Computed values

RPBE+D3 run on Br₃Sb (space group C2/m), atomically thin sheet, 2 monolayers finished: electron affinity = 3.82 eV
DFT (r2SCAN) run on CrB-type CaSi, Ga replacing Si, 1/16 substitution finished: electronic density of states near the Fermi level (within about 0.4 eV) = 0.334 states/eV per atom
DFT (r2SCAN) run on PbSi9 (space group R3m), (11-20) surface, 7.9 Å film finished: work function φ = 4.69 eV
DFT-PBEsol run on CsI₆RbSn (space group F4̄3m) (remark: doubtful) finished: VRH shear modulus G = 3.06 GPa, E_Hill = 8.45 GPa, Poisson's ratio (Voigt–Reuss–Hill average) = 0.381
MACE-MPA-0 (machine-learned potential) run on Hf3Zr2N5 (space group C2/m), neutral Zr vacancy, 30-atom cell, from the pure elements finished: formation energy = 2.25 eV
PW91 run on BaO₉Sr₂Ti₃ (space group P3̄m1), neutral O vacancy (site 2 of 2), 30-site supercell, all Δμ = 0 relative to the elemental phases (remark: doubtful: it includes the strain energy of another functional's geometry) finished: formation energy = 5.34 eV
DFT-PBEsol run on CNTaZr (space group P4/mmm), (110) surface, 6.7 Å slab finished: surface energy γ = 1.74 J m⁻²
r2SCAN+D3(BJ) run on Ge₂HfO₈Zr (space group Pm) finished: calculated band gap = 4.54 eV
HSE06@PBE run on MoSeTe (space group P6₃mc), atomically thin sheet, 2 monolayers (remark: doubtful) finished: electron affinity = 3.11 eV
DFT-PBE run on KS₂Sb (space group C2/c), (001) surface, 8.9 Å slab finished: surface energy γ = 0.14 J m⁻²
DFT-PBEsol run on NiPdPt₆Si₈ (space group Cm) finished: formation energy = -0.71 eV/atom
PET-OMAD-S (machine-learned potential) run on CN₄Zr₅ (space group C2/m) (remark: without LO-TO splitting) finished: highest phonon wavenumber at q = 0 (without LO–TO splitting) = 596 cm-1